First-principles data

trigonal H8TiAs2F6 (P-3m1)
functional: HSE06+BSE
ground-state direct-exciton binding energy: 3.246 eV
energy of the lowest optically active exciton: 4.882 eV
n_BSE(589 nm): 1.700